Computed values

Formula, System, Method, Remark, Result
amorphous Si₃N₄ with surface densities of 4.3 NH₂ and 4.3 NH per nm², "reaction [C2H2N3]* + MoCl5 → Cl* + [C2H2N3]MoCl4 at a full inhibitor layer of 1,2,4-triazole (bound by triazole + NH2* → C2H2N3* + NH3; 3.4 per nm²), 1.16 nm² supercell, gas pressure 10 Pa", transition-state theory on optB88-vdW//r²SCAN+rVV10, "not checked against measurements; from a constrained structure, not a true saddle; its edge-sharing tetrahedra may be unusually reactive; one patch of a glass that a learned potential made; the slab has a lower form; with estimated vibrations", "log10 of the net rate per site in s⁻¹, ignoring competing reactions (250 °C) -10.6; log10 of the net rate per site in s⁻¹, ignoring competing reactions (400 °C) -8.5; log10 of the net rate per site in s⁻¹, ignoring competing reactions (550 °C) -7.3"
a-SiO₂ slab with 4.1 surface OH per nm², "reaction O-[C2H6ClSi]* + Hf(NMe2)4 → O-Hf(NMe2)3* + [C2H6ClSi]NMe2 (Hf(NMe2)4 = tetrakis(dimethylamido)hafnium) at a full inhibitor layer of dichlorodimethylsilane (bound by SiMe2Cl2 + H* → SiC2H6Cl* + HCl; 2.8 per nm²), less one molecule per cell,, 1.45 nm² supercell, gas pressure 10 Pa", transition-state theory on rev-vdW-DF2//r²SCAN+rVV10, "not checked against measurements; from a constrained structure, not a true saddle; one patch of a glass that a learned potential made; the slab has a lower form; the true top may be higher; with estimated vibrations", "log10 of the net rate per site in s⁻¹, ignoring competing reactions (150 °C) -9.3; log10 of the net rate per site in s⁻¹, ignoring competing reactions (250 °C) -8.6; log10 of the net rate per site in s⁻¹, ignoring competing reactions (350 °C) -8.1"
bare TiN(100), "reaction MoCl5 → MoCl4* + Cl* at a full inhibitor layer of methanethiol (bound by MeSH → CH3S* + ½ H2; 6.2 per nm²), less one molecule per cell,, 1.78 nm² cell, gas at 10 Pa", transition-state theory on optB88-vdW//r²SCAN+rVV10, "not checked against measurements; from a constrained structure, not a true saddle; its electronic state is in doubt; other bonds change too; the adsorbed precursor is ionized, so this holds only at about one per cell; the product can fall back, so it assumes a further step that takes 1 s; the rate leaves out the wait in a deeper state, so may be far too fast; the top may be a constrained point on the way into the layer; with estimated vibrations", "log10 of the net rate per site in s⁻¹, ignoring competing reactions (250 °C) 4.0; log10 of the net rate per site in s⁻¹, ignoring competing reactions (400 °C) 0.2; log10 of the net rate per site in s⁻¹, ignoring competing reactions (550 °C) -2.5"
bare Cu(111), "reaction [C2H5O]* + MoO2Cl2 → Cl* + [C2H5O]MoO2Cl at a full inhibitor layer of ethanol (bound by EtOH → C2H5O* + ½ H2; 4.7 per nm²), 1.48 nm² cell, gas at 10 Pa", transition-state theory on optB88-vdW//r²SCAN+rVV10, not checked against measurements; a higher saddle may lie on the way; with estimated vibrations, "log10 of the net rate per site in s⁻¹, ignoring competing reactions (250 °C) 4.2; log10 of the net rate per site in s⁻¹, ignoring competing reactions (400 °C) 4.2; log10 of the net rate per site in s⁻¹, ignoring competing reactions (550 °C) 4.1"
Ru(0001) (clean surface), "reaction Ru(tmm)(CO)3 → C7H5O3Ru* + H* (by C-H scission; Ru(tmm)(CO)3 = tricarbonyl(trimethylenemethane)ruthenium) at a full inhibitor layer of 2,2,6,6-tetramethyl-3,5-heptanedione (enol) (bound by Hthd → C11H19O2* + ½ H2; 1.9 per nm²), 1.57 nm² supercell, gas pressure 10 Pa", transition-state theory on optB88-vdW//r²SCAN+rVV10, "not checked against measurements; an unconfirmed saddle; assumes that the H is carried off; the inhibitors move aside, over an unknown barrier; the top may be a constrained point on the way into the layer; with estimated vibrations", "log10 of the net rate per site in s⁻¹, ignoring competing reactions (150 °C) -21.3; log10 of the net rate per site in s⁻¹, ignoring competing reactions (250 °C) -17.5; log10 of the net rate per site in s⁻¹, ignoring competing reactions (350 °C) -14.8"
a-HfO₂ slab with 6.7 surface OH per nm², "reaction O-H* + APTES → O-Si(OEt)2(C3H8N)* + EtOH (APTES = (3-aminopropyl)triethoxysilane), 1.19 nm² supercell, gas pressure 10 Pa", transition-state theory on optB88-vdW//r²SCAN+rVV10, r2SCAN+rVV10 missed its lab check on sticking probabilities; one patch of a glass that a learned potential made; with estimated vibrations, "log10 of the net rate per site in s⁻¹, ignoring competing reactions (150 °C) 0.7; log10 of the net rate per site in s⁻¹, ignoring competing reactions (250 °C) 2.8; log10 of the net rate per site in s⁻¹, ignoring competing reactions (350 °C) 3.4; log10 of the net rate per site in s⁻¹, ignoring competing reactions (450 °C) 2.4"
a-Al₂O₃ slab with 7.2 surface OH per nm², "reaction C5H9O2* + H* → tBuCOOH at a full inhibitor layer of pivalic acid (bound by tBuCOOH + OH* → C5H9O2* + H2O; 3.6 per nm²), in-plane cell area 1.11 nm²", transition-state theory on ωB97M-V//r²SCAN+rVV10, r2SCAN+rVV10 missed its lab check on layers' densities and losses; one patch of a glass that a learned potential made; the loss may only thin the layer; the slab has a lower form, "log10 of the net rate per site in s⁻¹, ignoring competing reactions (150 °C) -0.4; log10 of the net rate per site in s⁻¹, ignoring competing reactions (250 °C) 3.3; log10 of the net rate per site in s⁻¹, ignoring competing reactions (350 °C) 5.6; log10 of the net rate per site in s⁻¹, ignoring competing reactions (450 °C) 6.9"
W(110) (clean surface), "reaction Ru(acac)2(CO)2 → C12H13O6Ru* + H* (by C-H scission; Ru(acac)2(CO)2 = bis(acetylacetonato)dicarbonylruthenium), 1.48 nm² supercell, gas pressure 10 Pa", transition-state theory on optB88-vdW//r²SCAN+rVV10, r2SCAN+rVV10 missed its lab check on sticking probabilities; a lower path may exist; assumes that the H is carried off; crowded by its periodic images; the adsorbed molecule has a nearly broken bond, "log10 of the net rate per site in s⁻¹, ignoring competing reactions (150 °C) -2.7; log10 of the net rate per site in s⁻¹, ignoring competing reactions (250 °C) 0.4; log10 of the net rate per site in s⁻¹, ignoring competing reactions (350 °C) 2.5; log10 of the net rate per site in s⁻¹, ignoring competing reactions (450 °C) 3.7"